Within r2SCAN+U, Mn7CrO16 (P2/m, monoclinic) is found to have a stiffness coefficient c46 of 0.7 GPa.
Ca3Mg2Ag7 (R-3m) was studied in r²SCAN, where its mean Ca Bader volume equals 15.8 Å³, its mean Mg Bader volume equals 8.2 Å³ and its mean Ag Bader volume equals 28.2 Å³.
Ca3Ag8Al (R3m, rhombohedral) was studied in r²SCAN, where its real part ε1 of the complex permittivity for 633 nm light equals -14 and its Im(ε) at 633 nm equals 10.
Within HSE06, Li4TaO5 (I4/m, tetragonal) is found to have a maximum magnitude of the atomic-sphere moment μ(O) of 0.25 Bohr magnetons.
Within r²SCAN, Gd2Ge2O7 (gadolinium pyrogermanate) (P1, triclinic) is found to have a stiffness coefficient c45 of 1.9 GPa, a stiffness coefficient c46 of -2.5 GPa and a stiffness coefficient c56 of -10.1 GPa.
Eu2GeSe4 (P21/m, monoclinic) was studied in r2SCAN+rVV10, where its zz component of the Ge electric-field-gradient tensor in its principal axis system equals 1.42 ×10²¹ V/m², its EFG asymmetry (Ge) equals 0.21, its size of the Ge NMR quadrupolar coupling CQ equals 6.74 MHz and its highest nuclear quadrupole resonance frequency of germanium equals 1.12 MHz.
Within r²SCAN, V4Mn2Ga3C3 (C2/c) is found to have a mean V Bader volume of 9.3 Å³, a mean Mn Bader volume of 10.4 Å³, a mean Ga Bader volume of 17.3 Å³ and a mean C Bader volume of 10.3 Å³.
K6OBr2Cl2 (C2/m) was studied in r2SCAN+rVV10, where its dNN(K–O) equals 2.57 Å, its dNN(K–Cl) equals 3.05 Å and its dNN(K–Br) equals 3.26 Å.
Within r2SCAN+U, LuCrO2 (P2/c) is found to have an electron occupation of the 2p subshell per oxygen atom of 5.0 and a normalized first moment of the occupied O 2p projected density of states about the VBM of -4.52 eV.
Au7InGe2 (I4/mmm, tetragonal) was studied in r²SCAN, where its spectral reflectance R(λ) at 450 nm equals 59 %, its spectral reflectance R(λ) at 550 nm equals 66 %, its spectral reflectance R(λ) at 633 nm equals 75 % and its spectral reflectance R(λ) at 650 nm equals 76 %.
Within r2SCAN shifted to the HSE06 gap, Na5YMo4O16 (I41/a) is found to have a refractive index at 589 nm (E ⊥ c) of 1.94 and a refractive index nc at 589 nm of 1.95.
C13H8BrNOS (P21) was studied in HSE06, where its calculated band gap equals 3.37 eV.
La2ZrZn (P4mm, tetragonal) was studied in r²SCAN, where its E_f equals -0.07 eV atom⁻¹.
TbTeI (Pmmn, orthorhombic) was studied in r2SCAN+rVV10 (remark: 4f levels left out), where its energy above the hull (EAH) equals 4 meV/atom, its D_calc equals 6.00 g cm⁻³ and its E_form (SOC) equals -1.632 eV atom⁻¹.
MnPd2Pt5 (I4/mmm, tetragonal) was studied in r²SCAN, where its size of the Pd NMR quadrupolar coupling CQ equals 2.14 MHz and its highest nuclear quadrupole resonance frequency of palladium equals 0.641 MHz.
BaSr3Ir (Cmcm) was studied in r2SCAN+rVV10, where its imaginary part of the dielectric constant due to interband transitions at 0.5 eV equals 31, its imaginary part of the dielectric constant due to interband transitions at 0.75 eV equals 28, its imaginary part of the dielectric constant due to interband transitions at 1 eV equals 22, its imaginary part of the dielectric constant due to interband transitions at 1.25 eV equals 19, its imaginary part of the dielectric constant due to interband transitions at 1.5 eV equals 12 and its imaginary part of the dielectric constant due to interband transitions at 2 eV equals 9.1.